Calculated properties

An O atom (bonded to 2 Ga and 1 Zn at 1.83 to 1.99 Å) in amorphous InGaZnO4 of low density (5.53 g/cm³) (defect-free, quenched sample 4) was studied in r2SCAN with semicore states (remark: such values missed their lab check; a learned potential made the glass), where its ¹⁷O NMR quadrupolar coupling parameter C_Q equals 5.70 MHz.